Compound  Case  Theory  Remark  Binding energy (positive if bound) relative to 2 free H atoms (Fermi level at the VBM of monoclinic HfO2) [eV]  Binding energy (positive if bound) relative to 2 free H atoms (Fermi level at mid-gap of monoclinic HfO2) [eV]
an O vacancy with added 2 H near the interface of monoclinic HfO2(001) on amorphous SiO2  0.2 Å into the monoclinic HfO2 from interface 1  DFT (r2SCAN)  one site in one model; the defect moves or rebonds away from this site; the passivant doesn't stay bonded at the defect; not checked against measurements  9.25  4.67